Calculated properties

r2SCAN+SOC run on Ag2 Au1 (I4/mmm, #139), Cu_Ag defect, 1 in every 18 substituted finished: density of electronic states g(E) within roughly 0.4 eV on either side of the Fermi level = 0.265 states/eV per atom